PBE0-D3(BJ)//ωB97X-D3(BJ) gives the product complex of the gas-phase protolysis NiCp2 + HBr → NiCpBr + CpH (triplet state) (remark: not checked against measurements) an enthalpy at 298 K relative to the separated reactants of -43.4 kJ/mol.

r²SCAN gives (10-11) cleavage of rhombohedral TaLiO₃ in R3c (LiNbO₃-type structure, corrugated cut with sides interlocking by 0.60 Å, O outermost on both sides) (remark: this cut was chosen for its relaxed work, and a flat one may break fewer bonds; on a k-mesh that may miss the band edges) a calculated band gap (at a rigid opening of 0.15 Å) of 4.15 eV, a calculated band gap (at a rigid opening of 0.3 Å) of 3.79 eV, a calculated band gap (at a rigid opening of 0.45 Å) of 3.45 eV, a calculated band gap (at a rigid opening of 0.6 Å) of 3.15 eV, a calculated band gap (at a rigid opening of 0.66 Å) of 3.05 eV and a calculated band gap (at a rigid opening of 0.8 Å) of 2.86 eV.

HSE06 on r2SCAN geometries predicts that an O atom (bonded to 3 Ga at 1.87 to 1.98 Å) in amorphous In-Ga oxide (In:Ga = 1:5) (defect-free, quenched sample 5) (remark: such values missed their lab check; a learned potential made the glass) has a quadrupole coupling C_Q of ¹⁷O of 6.83 MHz.

ωB97M-V//ωB97X-D3(BJ) predicts that the gas-phase protolysis Ta(CH3)(OH)2Cl2 + H2O → Ta(OH)3Cl2 + CH4 has a Eckart tunneling factor at the highest transition state (100 °C) of 2.9, a Eckart tunneling factor at the highest transition state (200 °C) of 1.9, a Eckart tunneling factor at the highest transition state (300 °C) of 1.6 and a Eckart tunneling factor at the highest transition state (400 °C) of 1.4.

r2SCAN+rVV10 predicts that a C atom (bonded to 2 H and C, and to 3 Mo of the surface; one of 2 alike) of intact adsorbed (2,4-dimethylpentadienyl)(ethylcyclopentadienyl)ruthenium on Mo(110) (clean surface) (at a coverage of 0.89/nm²) (remark: partly dissociated, with a bond stretched by over 18%) has a shortest bond length C-H of 1.11 Å, a longest bond length C-H of 1.12 Å, a bond length C-C of 1.50 Å, a shortest bond length C-Mo (to the surface) of 2.25 Å, a longest bond length C-Mo (to the surface) of 2.53 Å and a height above the adsorbate-free surface's top heavy atom of 1.8 Å.

HSE06-D3(BJ)//r2SCAN+rVV10 with a CCSD(T) cluster correction predicts that the reaction Si-H* + SiH2(NMe2)2 → Si-SiH2(NMe2)* + HNMe2 (ligand exchange on a hydrogen-ended surface) on Si(100)-(2×1) with a monolayer of hydrogen (one H on every dimerized Si) (slab area 1.18 nm² per cell) (remark: not checked against measurements) has an adsorption energy before reaction (negative if bound) of -0.62 eV and a reaction energy (from the separated reactants to the separated products) of 0.21 eV.

DFT-LDA predicts that polar orthorhombic (Pca21) HfO₂ with Sc on 6.25% of the cation sites and compensating vacancies on 1.56% of the O sites (epitaxially strained to the (001) plane of the polar phase at +1% biaxial strain, in its own lowest-energy orientation, single Hf₃₀Sc₂O₆₃ SQS) (remark: not checked against measurements) has a shortest edge of the pseudocubic cell of 4.950 Å, a middle edge of the pseudocubic cell of 5.027 Å and a longest edge of the pseudocubic cell of 5.226 Å.

harmonic transition-state theory on r2SCAN+rVV10//rev-vdW-DF2 predicts that Ti(CH₃)Cl₃* dissociation into TiCl₃* and CH₃* on the Si/Ti-terminated Ti₅Si₃(0001) surface (remark: the same calculation in rev-vdW-DF2 missed its lab check on barriers; run without spin, with rev-vdW-DF2's change with spin added; the program warned about an electronic state; a stray imaginary mode, so a lower structure may lie near; it probably has a faster way to split) has a log10 of the forward rate constant in s⁻¹ (200 °C) of 10.9, a log10 of the forward rate constant in s⁻¹ (300 °C) of 11.3, a log10 of the forward rate constant in s⁻¹ (400 °C) of 11.6 and a log10 of the backward rate constant in s⁻¹ (300 °C, per site at unit coverages) of -6.4.

CCSD(T)//ωB97X-D3(BJ) gives the gas-phase dissociation P(SiMe3)Cl2 → PCl2 + SiMe3 (remark: not checked against measurements) a bond dissociation energy at 0 K of 2.93 eV.

HISS predicts that As on N's site next to F on N's site in wurtzite GaN in P63mc (net spin 0 μB at charge +2 and 1 μB at charge +1, in a metastable form at charge +2) (remark: one charge is never the lowest (negative U); one vibration describes it poorly; from an extrapolated curve; such barriers missed their lab check, and real ones can be far lower) has a classical capture barrier from the configuration-coordinate curves (electron capture at charge +2) of 0.03 eV, a Marcus capture barrier (electron capture at charge +2) of 0.02 eV and a Marcus capture barrier (hole capture at charge +1) of 0.31 eV.

r2SCAN+rVV10 predicts that 2H-MoTe₂ (monolayer, free-standing), defect: NH₂_Te (remark: the same atoms are lower as another defect; such values missed their lab check) has a transition level above valence band (0/-1) of 1.22 eV, a transition level below conduction band (0/-1) of -0.04 eV, a transition level relative to the vacuum level (0/-1) of -3.86 eV, a transition level above valence band (-1/-2) of 1.77 eV, a transition level below conduction band (-1/-2) of -0.60 eV and a transition level relative to the vacuum level (-1/-2) of -3.31 eV.

r2SCAN+rVV10 gives the band of the symmetric Mo-O stretch of O bonded to Mo (one mode per cell) at the reacting site after the step O-H* + MoO2Cl2 → O-MoO2Cl* + HCl on fully OH-covered Si-face 4H-SiC(0001) surface (one OH on each surface Si) (supercell cross-section 1.0 nm²) (remark: an idealized termination; the product may have lower forms) a harmonic wavenumber of 1025 cm-1 and a harmonic wavenumber with D in place of H of 1026 cm-1.